Computed values

According to r²SCAN, an O atom (bonded to 2 In and 1 Ga; 3.40 Å from the defect) at an O vacancy (charge 0; the missing O was bonded to 2 In and 1 Zn; nearest metals Zn at 1.6 Å, In at 1.9 Å, In at 2.5 Å, Ga at 3.0 Å and Ga at 3.5 Å) in low-density amorphous structure of InGaZnO4 at 4.75 grams per cubic centimetre (remark: not checked against measurements; a learned potential made the glass; with the core hole its sign may differ) has an initial-state contribution to the O 1s binding energy shift from the average over O atoms in the defect-free film of -0.14 eV and an initial-state contribution to the O 1s binding energy shift, referenced to the same atom with no defect present of 0.20 eV. According to r²SCAN, an O atom (bonded to 3 In; to 3 In and 1 Zn without the defect; 3.44 Å from the defect) at interstitial H (charge -1; as a hydroxyl; nearest metals Zn at 2.4 Å, Zn at 2.4 Å, Zn at 2.5 Å, In at 2.8 Å and In at 2.9 Å) in amorphous In-Ga-Zn oxide (In:Ga:Zn = 3:1:2) (remark: not checked against measurements; a learned potential made the glass; metals trap two of the electrons, and in HSE06 such forms are almost never as stable as charge +1; without the cell's charged background, about 0.2 eV higher per unit of positive charge; with the core hole its sign may differ) has an initial-state contribution to the O 1s binding energy shift from the average over O atoms in the defect-free film of -0.19 eV and an initial-state contribution to the O 1s binding energy shift, referenced to the same atom with no defect present of -0.53 eV.